{"compound": "amorphous SiO₂ with 4.1 OH/nm²", "system": "reaction SiMe(NMe2)3 → SiC7H21N3(H)* (in which the surface's O-H bond parts, with what it took from the surface in brackets; SiMe(NMe2)3 = tris(dimethylamino)(methyl)silane), 1.45 nm² slab cell, gas phase at 10 Pa", "method": "transition-state theory on r2SCAN+rVV10", "remark": "this method missed its lab check on sticking probabilities; one patch of a glass that a learned potential made; the adsorbed and transition states count from slightly different forms of the surface; the reference surface relaxed to a lower form; the slab has a lower form", "Arrhenius activation energy of the reaction from the adsorbed state (250 °C) [eV]": 0.24, "log10 of the prefactor of the reaction from the adsorbed state in s⁻¹ (250 °C)": 14.1, "log10 of the rate constant of the reaction from the adsorbed state in s⁻¹ (250 °C)": 11.7, "log10 of the forward rate per site in s⁻¹, ignoring the reverse reaction (250 °C)": 4.2}